rhombohedral IrCo (R-3m, rhombohedral) (+1.6% [11-20] uniaxial strain) was studied in DFT-LDA (remark: not the ground state), where its atomic volume equals 12.2 Å³/atom.